When the band of the rock of CH3 bonded to Si (mixed with the bend of OH bonded to Si; antisymmetric Si-C stretch of CH3 bonded to Si; the highest in wavenumber of 3 such; 11 modes per cell) on SiO$_2$ (amorphous, surface OSiMe3: 2.1 nm⁻², surface OH: 2.1 nm⁻²) (1.5 nm² cell) is calculated with r2SCAN+rVV10 (remark: one small patch, and a learned potential made the glass), the weight of the assigned motion in the band is 62 %.